Simulation summary

We ran DD-PBE0 + transition-state theory with r²SCAN prefactors on an O vacancy in amorphous In-Zn oxide (In:Zn = 5:1) (174-atom sample no. 5) (remark: a learned potential made the glass; not checked against measurements; corrected for the glass's own relaxation) and found that its log D (base 10, D in cm²/s) for the +2 charge state at 100 °C is -14.9, its log D (base 10, D in cm²/s) for the +2 charge state at 200 °C is -12.3, its log D (base 10, D in cm²/s) for the +2 charge state at 300 °C is -10.6 and its log D (base 10, D in cm²/s) for the +2 charge state at 400 °C is -9.4.
When the reaction Ru(PhEt)(Et-chd·H)* + H2 → Ru(Et-chd·H)(H2)* + PhEt (with further changes of bonds) on methylated amorphous SiO2 (a model of SiOCH), with 2.8 Si-CH3 and 1.4 OH per nm², carrying the product of O-H* + Ru(PhEt)(Et-chd) → O-Ru(PhEt)(Et-chd·H)* (in-plane cell area 1.45 nm², pressure of the gas 10 Pa) is calculated with transition-state theory on r²SCAN+rVV10 (remark: not checked against measurements; a structure isn't fully relaxed; one patch of a glass that a learned potential made; other bonds change too; the slab may have a lower form; with estimated vibrations), the Arrhenius-form activation energy for release of the gaseous product from the surface at 250 °C is 0.41 eV, the base-10 logarithm of the Arrhenius A factor for release of the gaseous product from the surface, in s⁻¹, at 250 °C is 16.8 and the common logarithm of k_des in s⁻¹ for the volatile product at 250 °C is 12.8.
When a surface Ru atom (bonded to H and 9 Ru, and to P of the adsorbate; 1.1 Å below the adsorbate-free surface's top heavy atom) beside reacted PH3 (split into PH2 (on Ru) and H (on Ru)) on Ru(0001), with a quarter layer of O in hcp hollows (2×2) (coverage 0.99 per nm²) is calculated with r²SCAN on r²SCAN+rVV10 geometries (remark: other products may be lower), the Bader charge on Ru in the ground state is 0.02 e and the Bader charge on core-ionised Ru, counting the hole's positive charge is -0.30 e.
We ran r²SCAN+rVV10 on polar o-Hf₀.₅Zr₀.₅O₂ with 6.25% of the cations replaced by Ti (lattice-matched to the polar phase's (111) plane under -2% biaxial strain, own minimum-energy orientation, cation disorder from a single Hf₁₅Zr₁₅Ti₂O₆₄ SQS) and found that its V per cation is 32.42 Å3 and its average in-plane stress (positive = tensile, negative = compressive) is -8.4 GPa.
We ran r²SCAN on r²SCAN+rVV10 geometries on the reaction Si-O + HF → Si-F + H-O of one molecule with one Si-O bond in organosilicate glass (SiCOH) with CH2 as a quarter of its bridges (modelled as Si32C16O48H32) (at the bond with the lowest transition state found) (remark: barely checked against measurements; the glass is a bond-switching model; probably about 0.2 eV too low, to judge by coupled cluster on molecules) and found that its barrier height from the molecule's lowest-energy configuration adjacent to the bond is 0.90 eV.
We ran DFT-PBEsol on interstitial oxygen in an m-HfO₂(010) stack contacted on both sides by Mo(110) electrodes (separation of 1.5 Å from the electrode's top atomic plane facing interface 1, areal concentration 9.4×10¹³ cm⁻²) (remark: one site in one model) and found that its Bader electron transfer from the defect to the electrode is -0.89 and its Q_Bader(O) is -1.29 e.
We ran CCSD(T)//ωB97X-D3(BJ) on OH⁻ formation from ZrCl₂(OH)₂ by gas-phase DEA with loss of neutral ZrCl₂(OH) (remark: not checked against measurements) and found that its Eth (thermochemical, 0 K) is 3.66 eV.
We ran HSE06 (partly with r²SCAN force constants) + T-matrix and Boltzmann transport on Ce substituting for Al in alpha-Al₂O₃ (q = +1, defect density 1×10²⁰ cm⁻³, without phonon-carrier scattering, orientational average) (remark: the same calculation in r2SCAN missed its lab check on dopants that give free carriers; may not be converged in the phonon mesh) and found that its κL (300 K, defect mass perturbation only) is 27.9 W/m-K.
We ran PBE0-D3(BJ) on the gas-phase reaction SiH3OCH(CH3)2 → CH3CHCH2 + SiH3OH (remark: not checked against measurements) and found that its ΔHr(T = 298 K) is 70.0 kJ/mol and its ΔrS(298 K, 1 bar) is 164 J/(mol K).
We ran DFT-HSE06 on a silicon divacancy in 4H-SiC (kk configuration on Si sites, total magnetic moment 2 μ_B for q = 0 and 3 μ_B for q = -1) (remark: the same atoms are lower as another defect; the spin is unsure; may be a broken-symmetry spin state) and found that its E(0/−1) - E_VBM is 1.69 eV and its E_CBM - E(0/−1) is 1.45 eV.
We ran binary-encounter-Bethe (BEB) theory on Hartree-Fock orbitals with an ωB97M-V threshold on gaseous TaF4(NH2) (name: amidotetrafluorotantalum) (remark: not checked against measurements; Hartree-Fock's electronic state may differ from DFT's) and found that its total electron impact ionisation cross-section at 12 eV is 0.0539 Å², its total electron impact ionisation cross-section at 15 eV is 0.310 Å², its total electron impact ionisation cross-section at 20 eV is 1.12 Å², its total electron impact ionisation cross-section at 30 eV is 3.97 Å², its total electron impact ionisation cross-section at 50 eV is 7.07 Å² and its total electron impact ionisation cross-section at 70 eV is 8.44 Å².
When dissolved Ag in TiAl3 (space group I4/mmm) (rich limits set by the pure elements or spontaneous vacancies, ignoring other compounds) is calculated with DFT-r2SCAN (remark: this method missed its lab check; this route is in doubt), the equilibrium activation energy for diffusion by the Al vacancy mechanism, relative to its most stable site (Ti-rich limit) is 2.88 eV and the activation energy for Al-vacancy-mediated diffusion at equilibrium under Al-rich conditions, referenced to the most stable site is 4.08 eV.